Task: estimate the HSE06@PBE result for defect chalcopyrite mercury gallium sulfide.
Answer: computed band gap 2.7 eV
When it is measured, the band gap is 2.84 eV (300 K, same data interpreted as direct gap, unpolarized, optical measurements).

Q: What does r2SCAN give for PdCo3RuSi10 [#8] (at 12 GPa)?
A: The computed band gap is 0.0 eV.

Q: What does HSE06@PBE give for AlGa2InP4 [#115] ([001] axis strained uniaxially by +3%)?
A: The computed band gap is 2.1 eV.

Q: What does HSE06@PBE give for Cd2SSe [Pmn21]?
A: The computed band gap is 1.6 eV.

Task: estimate the PBE0@PBE result for Pb2SnHfO6 [R3m].
Answer: computed band gap 5.2 eV

Q: What does GFN1-xTB (tight binding) give for GaB3P4 [#215] (P-43m ordered phase)?
A: The computed band gap is 0.2 eV.

Q: What does optB88-vdW give for VHf4C5 [#166]?
A: The computed band gap is 0.0 eV.

Task: estimate the HSE06@PBE result for Rb2O6IBr [#160] ((10-10) biaxial strain, ε = +1%).
Answer: computed band gap 4.7 eV

Q: What does PBEsol give for hexagonal lanthanum sesquioxide ((0001) biaxial strain, ε = +3%)?
A: The computed band gap is 3.5 eV.
As measured, unstrained La2O3 (P-3m1) has a band gap of 6.0 eV (indirect, approximate).

Task: estimate the PBEsol result for PdMoSi [#216].
Answer: computed band gap 0.0 eV

Q: What does LDA give for InSc6YN8 [#25] ((001) biaxial strain, ε = +0.75%)?
A: The computed band gap is 0.2 eV.

Task: estimate the HSE06@PBE result for Li3GeC2 [Imm2].
Answer: computed band gap 1.6 eV

Task: estimate the PBEsol result for SnMgH3 [#63].
Answer: computed band gap 0.0 eV

Task: estimate the PBEsol result for InCu [#187] (cell parameters taken from AgIn).
Answer: computed band gap 0.0 eV

Task: estimate the LAK result for SnGeO4 [#18].
Answer: computed band gap 1.9 eV

Q: What does PBE0 give for MoSTe [R3m]?
A: The computed band gap is 1.4 eV.